crystal; system; functional; C-H distance at the transition state (a bond that the reaction forms) [Å]; Si-C distance at the transition state (a bond that the reaction breaks) [Å]; Ge-H distance at the transition state (a bond that the reaction breaks) [Å]; lower bound on the transition state's imaginary frequency [cm-1]
otherwise H-covered Si(110); reaction CH3* + H* → CH4(g) (recombinative desorption) at two top atoms that face each other across a trough (Si-CH3 and Ge-H), 1.25 nm² cell; r²SCAN+rVV10; 1.29; 2.28; 1.97; 846